Ca2MgPd2 in No. 15 was studied in r2SCAN, where its C11 equals 88.0 GPa, its C12 equals 37.4 GPa, its C13 equals 45.6 GPa, its C22 equals 80.8 GPa, its C23 equals 40.0 GPa and its C33 equals 89.7 GPa. RbK(OH)Br in No. 11 was studied in r2SCAN+rVV10 shifted to the HSE06 gap, where its RI (long-wavelength limit) equals 1.58, its clamped-ion dielectric permittivity ε(∞) equals 2.49, its n at 589 nm equals 1.60, its Δn(λ → ∞) equals 0.009, its refractive-index anisotropy at 589 nm equals 0.007 and its Abbe coefficient equals 44.